[GGA-PBEsol] (010)-oriented Hf3Re surface (space group Immm, #71): workfunction = 4.35 eV
[r²SCAN] ThFe2Ge2 (space group I4/mmm, #139): ρ_calc = 9.21 g/cm3, ΔE vs. competing phases = -7 meV per atom, atomization energy per atom = 5.03 eV atom⁻¹, N(E_F) = 0.36 per eV per atom
[HSE] CdC2O2N2H6I2 (space group P-1): theoretical energy band gap = 4.03 eV
[HSE06 with spin-orbit coupling where it matters, over all directions] Ba3Y2O6 (space group I4/mmm, #139): CBM effective mass = 1.28 m0
[the study of adsorption in HSE06+D4 (starting from r2SCAN's structures)] (110)-oriented La3AlO6 surface (space group Cmc2_1, #36): OH adsorption energy (HSE06+D4) = 1.11 eV
[r²SCAN] (114)-oriented LiCu7In8Te16 surface (space group I-4, #82): specific surface energy = 0.38 J m-2
[GGA-PBEsol] La24Ga7SbO48 (space group Cm, #8): heat of formation = -3.10 eV atom⁻¹
[r²SCAN] (010)-oriented HfTi2O6 surface (space group Pbcn, #60): specific surface energy = 1.19 J m-2
[r2SCAN, against HSE06's band edges] Ag2CuPS4 (space group I-4), interstitial Co: donor ionisation energy (E_C − E_D) = 1.19 eV, acceptor level above the VBM = 1.93 eV, energy separation between the deepest defect level and the nearest band edge = 1.15 eV
[r²SCAN] PaZrCo (space group Fddd), (011) surface, no spin: specific surface energy = 1.73 J m-2
[r²SCAN] arsenopyrite-type RuSbTe (space group P21/c): ρ_calc = 8.64 g/cm3, ΔE vs. competing phases = -37 meV per atom, atomization energy per atom = 4.08 eV atom⁻¹; vs experimental value: density = 8.87 g/cm³ (arsenopyrite type, 298 K, X-ray density)
[r²SCAN] (101)-oriented Zr6Sn2O surface (space group P4/mnc, #128): workfunction = 4.00 eV
[r2SCAN+rVV10] KZnBi (space group P-6m2): mean atomic volume = 33.1 Å^3/atom
[r²SCAN] Y3MnNi8 (space group R3m, #160): mean atomic volume = 14.5 Å^3/atom
[r²SCAN] CoSi4 (space group I4/mmm, #139), B_i center: E_bind (single B interstitial) = -2.07 eV, ΔV_rel(B_i) = 11.0 Å³, B-induced change in net cell magnetic moment (one atom added) = 0.00 μ_B
[r²SCAN] beta-FeSi2: net magnetization = 0.00 μ_B/atom